First-principles data

Formula; System; Functional; Remark; Initial-state Ga 1s binding-energy shift (relative to its element's mean in the defect-free film) [eV]; Initial-state Ga 1s binding-energy shift (relative to the same atom without the defect) [eV]
a-InGaZnO4 (cooling rate 3 K/ps); "Ga atom (bonded to 4 O; 3.48 Å from the defect) at an O vacancy holding one H (charge -1; as H on metal; the missing O was bonded to 3 Ga; nearest metals Ga at 1.9 Å, Ga at 2.4 Å, Ga at 2.5 Å, Ga at 2.7 Å and Zn at 3.4 Å)"; r2SCAN meta-GGA; "not checked against measurements; a learned potential made the glass; it may ionize in a larger cell; metals trap two of the electrons, and in HSE06 such forms are almost never as stable as charge +1; without the cell's charged background, about 0.2 eV higher per unit of positive charge; with the core hole its sign may differ"; 0.19; 0.08
amorphous In-Ga oxide (In:Ga = 1:2); "Ga atom (bonded to 5 O; 3.46 Å from the defect) at interstitial H (charge -1; as H on metal; nearest metals Ga at 1.5 Å, In at 3.0 Å, In at 3.0 Å, Ga at 3.1 Å and Ga at 3.2 Å)"; r2SCAN meta-GGA; "not checked against measurements; a learned potential made the glass; usually not the lowest form at this charge; without the cell's charged background, about 0.2 eV higher per unit of positive charge; with the core hole its sign may differ"; -0.18; 0.00
am-Ga2O3; "Ga atom (bonded to 5 O; to 4 O without the defect; 2.56 Å from the defect) at interstitial H (charge -1; as a hydroxyl; nearest metals Ga at 2.6 Å, Ga at 2.6 Å, Ga at 2.8 Å, Ga at 2.9 Å and Ga at 3.1 Å)"; r2SCAN meta-GGA; "not checked against measurements; a learned potential made the glass; metals trap two of the electrons, and in HSE06 such forms are almost never as stable as charge +1; includes a lasting rearrangement of the glass; without the cell's charged background, about 0.2 eV higher per unit of positive charge; with the core hole its sign may differ"; -0.14; -0.07
amorphous indium gallium zinc oxide with an atomic ratio of In:Ga:Zn = 1:2:1; "Ga atom (with a share of the trapped electrons; neighbours O at 1.85, 1.88 and 1.95 Å; nearest metal In at 2.53 Å; 1.6 Å from the defect) at an O vacancy holding one H (charge -1; as H on metal; the missing O was bonded to 1 In, 2 Ga and 1 Zn; nearest metals Ga at 1.6 Å, In at 1.8 Å, Ga at 2.1 Å, Zn at 2.6 Å and Zn at 3.6 Å)"; r2SCAN meta-GGA; "not checked against measurements; a learned potential made the glass; metals trap two of the electrons, and in HSE06 such forms are almost never as stable as charge +1; without the cell's charged background, about 0.2 eV higher per unit of positive charge; with the core hole its sign may differ"; -0.38; -0.31
amorphous In-Ga-Zn oxide (In:Ga:Zn = 1:3:2); "Ga atom (bonded to 4 O; 3.89 Å from the defect) at an O vacancy holding one H (charge +1; as H on metal; the missing O was bonded to 3 Ga; nearest metals Ga at 1.7 Å, Ga at 2.0 Å, Ga at 2.2 Å, Ga at 3.5 Å and Ga at 3.5 Å)"; r2SCAN meta-GGA; "not checked against measurements; a learned potential made the glass; without the cell's charged background, about 0.2 eV higher per unit of positive charge; with the core hole its sign may differ"; 0.46; 0.02
amorphous Ga-Zn oxide (Ga:Zn = 2:1); "Ga atom (bonded to 4 O; 3.82 Å from the defect) at interstitial H (charge -1; as a hydroxyl; nearest metals Ga at 2.4 Å, Zn at 2.4 Å, Ga at 2.7 Å, Ga at 2.9 Å and Ga at 2.9 Å)"; r2SCAN meta-GGA; "not checked against measurements; a learned potential made the glass; metals trap two of the electrons, and in HSE06 such forms are almost never as stable as charge +1; includes a lasting rearrangement of the glass; without the cell's charged background, about 0.2 eV higher per unit of positive charge; with the core hole its sign may differ"; -0.41; -0.15